Calculated properties

CoIrAsO6 (P-31c) by r2SCAN+U => number of 3d electrons per cobalt atom in filled states 7.1, band center ε_3d − EF of occupied Co states -3.36 eV, number of 5d electrons per iridium atom in filled states 6.4, band center ε_5d − EF of occupied Ir states -4.28 eV, number of 4s electrons per arsenic atom in filled states 0.7, band center ε_4s − EF of occupied As states -10.30 eV
hexagonal Rb2GeF6 (P63mc) by r2SCAN meta-GGA => number of 4p electrons per rubidium atom in filled states 6.0, band center ε_4p − E_VBM of occupied Rb states -6.28 eV, number of 4s electrons per germanium atom in filled states 0.5, band center ε_4s − E_VBM of occupied Ge states -5.96 eV, number of 4p electrons per germanium atom in filled states 0.7, band center ε_4p − E_VBM of occupied Ge states -3.24 eV
PdAuBi (Cmcm) by r2SCAN meta-GGA => number of 6p electrons per bismuth atom in filled states 3.0, band center ε_6p − EF of occupied Bi states -3.39 eV
Y3Mg2RhIr2Zn (Amm2) by r2SCAN meta-GGA => number of 3d electrons per zinc atom in filled states 10, band center ε_3d − EF of occupied Zn states -7.25 eV
Cs8Sb2Te (Immm) by r2SCAN+rVV10 => number of 5s electrons per tellurium atom in filled states 1.9, band center ε_5s − E_VBM of occupied Te states -10.42 eV, number of 5p electrons per tellurium atom in filled states 5.3, band center ε_5p − E_VBM of occupied Te states -1.94 eV
In2Se3 (C2/m) by r2SCAN+rVV10 => number of 5s electrons per indium atom in filled states 1.0, band center ε_5s − E_VBM of occupied In states -5.52 eV, number of 5p electrons per indium atom in filled states 1.6, number of 4p electrons per selenium atom in filled states 4.5, band center ε_4p − E_VBM of occupied Se states -2.02 eV
C6H5NO2S3 (P21/c) by r2SCAN+rVV10 => number of 2p electrons per nitrogen atom in filled states 3.1, band center ε_2p − E_VBM of occupied N states -6.51 eV, number of 3p electrons per sulfur atom in filled states 3.8, band center ε_3p − E_VBM of occupied S states -4.22 eV
Ni2Zn (Pnma) by r2SCAN meta-GGA => number of 3d electrons per nickel atom in filled states 9.0, band center ε_3d − EF of occupied Ni states -1.73 eV, number of 3d electrons per zinc atom in filled states 10, band center ε_3d − EF of occupied Zn states -7.35 eV
Na3Co(CO3)(PO4) (P21) by r2SCAN+U => number of 2p electrons per oxygen atom in filled states 5.0, band center ε_2p − E_VBM of occupied O states -3.40 eV
MnCu4Al (Cmmm) by r2SCAN meta-GGA => number of 3d electrons per manganese atom in filled states 5.6, band center ε_3d − EF of occupied Mn states -3.02 eV, number of 3d electrons per copper atom in filled states 9.7, band center ε_3d − EF of occupied Cu states -3.39 eV, number of 3p electrons per aluminum atom in filled states 2.9, band center ε_3p − EF of occupied Al states -3.88 eV
ScTi2Al (Cmcm) by r2SCAN meta-GGA => number of 3d electrons per scandium atom in filled states 1.8, band center ε_3d − EF of occupied Sc states -1.13 eV, number of 3d electrons per titanium atom in filled states 2.9, band center ε_3d − EF of occupied Ti states -1.13 eV, number of 3p electrons per aluminum atom in filled states 2.6, band center ε_3p − EF of occupied Al states -1.95 eV
Rb2RuCl4F2 (C2/m) by r2SCAN+rVV10 => number of 4p electrons per rubidium atom in filled states 6.0, band center ε_4p − E_VBM of occupied Rb states -9.48 eV, number of 4d electrons per ruthenium atom in filled states 6.0, band center ε_4d − E_VBM of occupied Ru states -3.57 eV, number of 3p electrons per chlorine atom in filled states 5.5, band center ε_3p − E_VBM of occupied Cl states -2.60 eV
YMgCo2Ni2 (Imm2) by r2SCAN meta-GGA => number of 4d electrons per yttrium atom in filled states 2.7, band center ε_4d − EF of occupied Y states -2.66 eV, number of 3d electrons per cobalt atom in filled states 7.8, band center ε_3d − EF of occupied Co states -2.39 eV, number of 3d electrons per nickel atom in filled states 8.9, band center ε_3d − EF of occupied Ni states -2.14 eV
AgZn2BO4 (I-42m) by r2SCAN meta-GGA => number of 2p electrons per oxygen atom in filled states 5.2, band center ε_2p − E_VBM of occupied O states -4.17 eV
ZnMnTi(PO4)3 (Cc) by r2SCAN+U => number of 3d electrons per zinc atom in filled states 10, band center ε_3d − E_VBM of occupied Zn states -5.50 eV, number of 3d electrons per manganese atom in filled states 4.8, band center ε_3d − E_VBM of occupied Mn states -3.86 eV, number of 3d electrons per titanium atom in filled states 1.9, band center ε_3d − E_VBM of occupied Ti states -5.12 eV
Rb3Mn2S4 (C2/c) by r2SCAN+rVV10 => number of 4p electrons per rubidium atom in filled states 6.0, band center ε_4p − EF of occupied Rb states -10.85 eV, number of 3d electrons per manganese atom in filled states 5.3, band center ε_3d − EF of occupied Mn states -2.67 eV, number of 3p electrons per sulfur atom in filled states 5.1, band center ε_3p − EF of occupied S states -2.31 eV
Y3Mg3Ag2Zn (P-62m) by r2SCAN meta-GGA => number of 4d electrons per yttrium atom in filled states 2.3, band center ε_4d − EF of occupied Y states -1.54 eV, number of 4d electrons per silver atom in filled states 9.7, band center ε_4d − EF of occupied Ag states -5.32 eV, number of 3d electrons per zinc atom in filled states 10, band center ε_3d − EF of occupied Zn states -7.41 eV
C7H5O2I (P21) by r2SCAN+rVV10 => number of 5p electrons per iodine atom in filled states 4.9, band center ε_5p − E_VBM of occupied I states -2.15 eV
Sr3CaNi (Pm-3m) by r2SCAN meta-GGA => number of 3d electrons per nickel atom in filled states 9.2, band center ε_3d − EF of occupied Ni states -1.30 eV
LaYO3 (Ibca) by r2SCAN meta-GGA => number of 5d electrons per lanthanum atom in filled states 1.2, band center ε_5d − E_VBM of occupied La states -1.86 eV, number of 4f electrons per lanthanum atom in filled states 0.2, band center ε_4f − E_VBM of occupied La states -0.89 eV, number of 4d electrons per yttrium atom in filled states 1.2, band center ε_4d − E_VBM of occupied Y states -1.77 eV
TlSmW2O8 (C2/c) by r2SCAN meta-GGA => number of 5d electrons per tungsten atom in filled states 3.1, band center ε_5d − E_VBM of occupied W states -4.04 eV, number of 2p electrons per oxygen atom in filled states 4.8, band center ε_2p − E_VBM of occupied O states -2.31 eV
C6H16Cu2F4N2O6P2 (P21/c) by r2SCAN+rVV10 => number of 2p electrons per carbon atom in filled states 3.0, band center ε_2p − E_VBM of occupied C states -4.88 eV, number of 3p electrons per phosphorus atom in filled states 1.0, band center ε_3p − E_VBM of occupied P states -5.92 eV, number of 2p electrons per oxygen atom in filled states 5.1, band center ε_2p − E_VBM of occupied O states -3.57 eV
Sr6PtAu5 (Cmmm) by r2SCAN meta-GGA => number of 5d electrons per platinum atom in filled states 9.6, band center ε_5d − EF of occupied Pt states -2.59 eV, number of 5d electrons per gold atom in filled states 9.9, band center ε_5d − EF of occupied Au states -4.67 eV
FrRb4I5 (R-3m) by r2SCAN+rVV10 => number of 4p electrons per rubidium atom in filled states 6.0, band center ε_4p − E_VBM of occupied Rb states -9.38 eV, number of 5p electrons per iodine atom in filled states 5.7, band center ε_5p − E_VBM of occupied I states -0.43 eV
Ag7Au3Sb (P3m1) by r2SCAN meta-GGA => number of 4d electrons per silver atom in filled states 9.9, band center ε_4d − EF of occupied Ag states -4.82 eV, number of 5d electrons per gold atom in filled states 9.8, band center ε_5d − EF of occupied Au states -4.34 eV, number of 5s electrons per antimony atom in filled states 1.8, band center ε_5s − EF of occupied Sb states -9.70 eV
Bi2TeO5 (P21/c) by r2SCAN meta-GGA => number of 6s electrons per bismuth atom in filled states 1.8, band center ε_6s − E_VBM of occupied Bi states -8.43 eV, number of 6p electrons per bismuth atom in filled states 1.4, band center ε_6p − E_VBM of occupied Bi states -3.84 eV, number of 5s electrons per tellurium atom in filled states 1.3, band center ε_5s − E_VBM of occupied Te states -8.48 eV
PtTi2Te6 (P-31m) by r2SCAN+rVV10 => number of 5p electrons per tellurium atom in filled states 4.3, band center ε_5p − EF of occupied Te states -3.19 eV
K2U7O22 (Pbam) by r2SCAN meta-GGA => number of 3p electrons per potassium atom in filled states 6.0, band center ε_3p − E_VBM of occupied K states -11.61 eV, number of 6d electrons per uranium atom in filled states 1.6, band center ε_6d − E_VBM of occupied U states -3.54 eV, number of 5f electrons per uranium atom in filled states 2.5, band center ε_5f − E_VBM of occupied U states -2.12 eV
Sr2LaNbO6 (P21/c) by r2SCAN meta-GGA => number of 2p electrons per oxygen atom in filled states 5.0, band center ε_2p − E_VBM of occupied O states -1.50 eV
La6RhGe2 (P-62m) by r2SCAN meta-GGA => number of 4s electrons per germanium atom in filled states 1.4, band center ε_4s − EF of occupied Ge states -8.03 eV, number of 4p electrons per germanium atom in filled states 2.9, band center ε_4p − EF of occupied Ge states -1.89 eV
Ba9Sn3N2 (P-3m1) by r2SCAN meta-GGA => number of 2p electrons per nitrogen atom in filled states 4.7, band center ε_2p − EF of occupied N states -2.30 eV
Ba3YSb3 (C2/c) by r2SCAN+rVV10 => number of 5p electrons per barium atom in filled states 6.0, band center ε_5p − E_VBM of occupied Ba states -13.78 eV, number of 4d electrons per yttrium atom in filled states 1.9, number of 5s electrons per antimony atom in filled states 1.7, band center ε_5s − E_VBM of occupied Sb states -8.37 eV, number of 5p electrons per antimony atom in filled states 4.6